Si(001)–SiO2 interface model 3, Si atom (bonded to 3 Si at 2.31 to 2.34 Å; 0.0 Å from the defect's centre; 1.1 Å into the Si from the interface) at a Si dangling bond (backed by three Si, a model of the Pb1 centre) (charge 0; spin moment 1 μB; 1.1 Å into the Si from the interface) in a stack
functional: HSE06
remark: one small model of the interface
q_Si (IAO, ground state): -0.11 e